Computed values

Task: estimate the PBEsol result for the band of the bend of OH bonded to Si (mixed with the Si-O stretch of OH bonded to Si; the lower in wavenumber of 2 such; one mode per cell) at the reacting site before the step O-H* + O-SiCl3* → (O)2SiCl2* + HCl (earlier: SiCl4 binds at O-H and loses Cl as HCl) on a-SiO2 surface at a coverage of 4.1 OH/nm² (lateral cell size 1.5 nm²) (remark: such values missed their lab check in r2SCAN+rVV10; one small patch, and a learned potential made the glass).
Answer: band position (harmonic approximation) 972 cm⁻¹